Simulation summary

DFT-r2SCAN run on Lu2AsBi [R-3m], +1.2% biaxial strain in the (0001) plane (remark: without LO-TO splitting) finished: highest-frequency Γ mode without LO–TO splitting = 162 cm⁻¹
DFT-PBEsol run on Heusler Co2MnSi [Fm-3m, cubic], -0.5% biaxial strain in the (001) plane (remark: without LO-TO splitting) finished: highest-frequency Γ mode without LO–TO splitting = 328 cm⁻¹